Zn<sub>3</sub>Mg<sub>4</sub>O<sub>7</sub> (space group C2/m, no. 12), neutral oxygen monovacancy (site 4 of 4), 56-atom cell by PBEsol+D3(BJ) -> calculated widest gap near the Fermi level 1.927 eV, calculated gap between filled and empty levels 1.927 eV
TiNiCl<sub>6</sub> (space group R3, no. 146), isolated sheet, 2 layers by rev-vdW-DF2 -> largest spin moment on one atom 1.391 μB
Cu<sub>3</sub>Ni<sub>2</sub>Co (space group P3m1, no. 156), gallium-for-nickel substitution (next to 6 Cu and 6 Ni), 25% Ga by DFT (PBEsol) -> lattice constant a 2.515 Å, lattice constant c 12.29 Å, mean distance from the doped site to its 12 nearest neighbours 2.573 Å, change in volume per atom 3.766 %
MoSSe (space group P63mc), sheet, 2 layers by DFT-LDA (remark: doubtful) -> ionization potential 4.7 eV